First-principles data

| crystal | space group | case | method | result |
|---|---|---|---|---|
| MgIrCuZn intermetallic | Pmmm | - | optPBE-vdW | atomic volume 14.4 A^3/atom |
| RbY₂TlSe₄ (rubidium yttrium thallium selenide) | P6̄m2 | - | GGA-PBEsol | effective mass of electrons 0.65 m0 |
| Pd6AuAl2 | Fmmm | - | r²SCAN | incompressibility 170 GPa |
| ZnAg₂Mn₂O₆ (zinc silver manganese oxide) | R3̄ | - | r²SCAN | orientationally averaged effective hole mass (harmonic average) 1.692 m0; largest atomic spin magnetic moment 2.906 μB |
| Ti₂WAl₂ intermetallic | C2/m | -1.2% (001) biaxial strain | PET-OMat-S (machine-learned potential) | strain energy per atom 4.087 meV/atom; average in-plane normal stress (+ tensile, − compressive) -3.450 GPa |
| LaYSiN₂O₂ | P3m1 | - | r²SCAN | effective mass of electrons 0.48 m0 |
| TiPt₃Li₂ intermetallic | Cmmm | - | DFT-LDA | N(E) within ~0.2 eV of EF 0.300 states/eV per atom |
| RbTlSc₂Se₄ (rubidium thallium scandium selenide) | P6̄m2 | - | GGA-PBEsol | orientationally averaged effective hole mass (harmonic average) 0.468 m0; isotropic shear modulus μ (Hill approximation) 26.93 GPa; isotropic Young's modulus in the Voigt–Reuss–Hill (VRH) scheme 67.66 GPa; elastic tensor component C11 78.29 GPa; elastic tensor component C12 28.02 GPa |